DFT results

transition state in the aqueous oxidation of the Si-Ge bond of SiH(GeH3)(OH)-GeH3 (a cluster model of SiGe) by ClO⁻, 3 further explicit waters, etchant at 1 mol/L, one-step oxidation; at this point: Si-O forms, Ge-O forms, Si-Ge breaks and O-Cl breaks by ωB97M-V/SMD//B3LYP-D4 => Wiberg bond order between the central Si and the leaving Ge 0.93, IAO atomic charge at the Si centre 0.78 e, IAO charge on the leaving Ge 0.17 e, WBI of the forming Si–O bond 0.17
third transition state in the aqueous oxidation of the Si-Ge bond of SiH2(OH)-GeH3 (a cluster model of SiGe) by peracetic acid with HF, 3 further explicit waters, etchant at 1 mol/L, its parts already together, multistep oxidation; at this point: Ge-O forms, Si-Ge breaks and O-O breaks by ωB97M-V/SMD//B3LYP-D4 => Wiberg bond order between the central Si and the leaving Ge 0.67, IAO atomic charge at the Si centre 1.08 e, IAO charge on the leaving Ge 0.06 e
first transition state in the aqueous oxidation of the Si-Ge bond of SiF3-Ge(GeH3)3 (a cluster model of SiGe) by peracetic acid, 3 further explicit waters, etchant at 1 mol/L, multistep oxidation; at this point: Si-O forms and H transfer by ωB97M-V/SMD//B3LYP-D4 => Wiberg bond order between the central Si and the leaving Ge 0.90, IAO atomic charge at the Si centre 1.68 e, IAO charge on the leaving Ge -0.22 e, WBI of the forming Si–O bond 0.29
first activated complex in the rupture of the Si-Ge bond of the SiGe model cluster Si(GeH₃)(OH)₂-GeH₃ by H2O in aqueous medium, 3 further explicit waters, in pure water, associative path; at this point: Si-O forms by ωB97M-V/SMD//B3LYP-D4 => Wiberg bond order between the central Si and the leaving Ge 0.90, IAO atomic charge at the Si centre 1.19 e, IAO charge on the leaving Ge 0.16 e, WBI of the forming Si–O bond 0.23
the second transition state in the aqueous oxidation of the Si-Ge bond of SiF3-Ge(SiH3)3 (a cluster model of SiGe) by H2O2, 3 further explicit waters, etchant at 1 mol/L, multistep oxidation; at this point: Ge-O forms, Si-Ge breaks, O-O breaks and H transfer by ωB97M-V/SMD//B3LYP-D4 => Wiberg bond order between the central Si and the leaving Ge 0.64, IAO atomic charge at the Si centre 1.79 e, IAO charge on the leaving Ge -0.34 e